| formula | space group | case | method | remark | result |
|---|---|---|---|---|---|
| Ca$_{2}$Mg$_{3}$Zn | P6$_{3}$/mmc | - | MACE-MPA-0 (machine-learned potential) | - | volume 26 Å^3/atom |
| Ca$_{2}$AgZn$_{4}$Ge$_{3}$ | P-4m2 | neutral antisite Ag on the Zn sublattice (Ag$_\text{Zn}$) (site 3 of 3), 30-atom supercell, elemental reference states | r2SCAN | - | formation energy E$_{f}$ 0.4 eV |
| (10-10)-oriented Mg$_{3}$Y$_{3}$AgZn$_{2}$ surface | P-62m | 19.4 Å slab | PBEsol | - | average DOS within approximately ±0.2 eV of the Fermi level 1.048 states/eV per atom |
| Pd$_{2}$Se$_{3}$ | - | neutral antisite Pd on the Se sublattice (Pd$_\text{Se}$) (3-fold site) in a sheet, 20-atom supercell, Pd-rich conditions | LDA | doubtful: it includes the strain energy of another functional's geometry | formation energy E$_{f}$ 1.9 eV |
| Cu$_{5}$SnAs | P4/mmm | Ge substituting for As (Ge$_\text{As}$), 1 of 4 replaced | HSE06 | - | substitutional energy 0.4 eV |
| HfTa$_{2}$AlC$_{2}$ | P6$_{3}$/mmc | B substituting for C (B$_\text{C}$), 1 of 16 replaced | PBEsol | - | substitutional energy 0.6 eV |
| YNbSi | I4/mmm | (100) surface, 7.9 Å film | r2SCAN+SOC | - | average DOS within approximately ±0.2 eV of the Fermi level 1.123 states/eV per atom |
| (100)-oriented CdHgZn$_{3}$Se$_{5}$ surface | Imm2 | 4.1 Å slab | r2SCAN | - | ionization potential 5.7 eV |
| Ba$_{4}$BiI$_{5}$ | Immm | - | HSE06 | - | unit-cell edge length a 5.241 angstrom; b 9.494 angstrom; c 20.12 angstrom |
| Co$_{3}$Si$_{7}$ | Im-3m | In substituting for Si (In$_\text{Si}$) (4-fold site), 1 of 28 replaced | r2SCAN | doubtful | substitutional energy 0.8 eV |
| (111)-oriented La$_{2}$NiGa$_{6}$ surface | Fm-3m | 20.4 Å slab | r2SCAN+rVV10 | - | work function φ 4.1 eV |
| Co3Ni8 | C2/m | (100) surface, 7.5 Å film | EAM (force field) | - | specific surface energy 2.7 J/m2 |
| Ge3Si3N8 | Cc | - | r2SCAN | doubtful | harmonic mean of the directional hole effective masses 1.297 m_0 |
| Ti$_{5}$Ge$_{3}$ | Fmmm | neutral Ti vacancy (V$_\text{Ti}$) (14-fold site), 32-atom supercell, Ti-rich conditions | MACE-MPA-0 (machine-learned potential) | - | formation energy E$_{f}$ 2.0 eV |
| MgAl$_{2}$Se$_{2}$Te$_{2}$ | C2 | - | HSE06 | - | calculated bandgap energy 2.8 eV |
| Sr$_{2}$Ag$_{4}$SnGe$_{3}$ | C222 | Li substituting for Ag (Li$_\text{Ag}$) (site 1 of 3), 1 of 12 replaced | r2SCAN | - | substitutional energy -0.4 eV |
| SrCaGe$_{4}$O$_{10}$ | P1 | - | GW (G₀W₀@r2SCAN) | - | median optical transition energy 12.43 eV |
| chalcopyrite silver aluminum sulfide | - | - | PBEsol+D3 | - | Hill-averaged shear modulus G$_{H}$ 18.39 GPa; aggregate Young's modulus Y (VRH) 51.23 GPa; C11 101.9 GPa; C12 71.65 GPa; C13 72.00 GPa; C33 85.87 GPa |
| WV2O6 | P42/mnm | (001) surface, 17.2 Å film | HSE06 | doubtful: the cells may differ in a second way, such as a distortion that only some of them made, so their differences needn't come from the stated change | ionization potential 4.0 eV |
| In2AlBAs4 | Amm2 | Si substituting for B, 1 in 4 | r2SCAN | - | unit-cell edge length a 4.073 angstrom; b 8.019 angstrom; c 11.52 angstrom; ⟨d⟩ from the doped site to its 4 NNs 2.507 angstrom; volumetric strain based on volume per atom 2.252 % |
| ε-molybdenum trioxide | - | Au substituting for Mo (Au$_\text{Mo}$), 1 of 8 replaced | r2SCAN | - | total magnetization of the cell 1 μB; largest local magnetic moment (spin contribution) 0.849 μB |
| scandium monotelluride | P6$_{3}$/mmc | Zr substituting for Sc (Zr$_\text{Sc}$), 1 of 16 replaced | r2SCAN | - | average DOS within approximately ±0.4 eV of the Fermi level 0.697 states/eV per atom |
| Sc5SbAs3S | Imm2 | - | MACE-MPA-0 (machine-learned potential) | - | volume 21 Å^3/atom |
| Ru$_{2}$RhCo$_{5}$ | P3m1 | - | LDA | doubtful: it includes the strain energy of another functional's geometry | enthalpy of formation 0.1 eV per atom |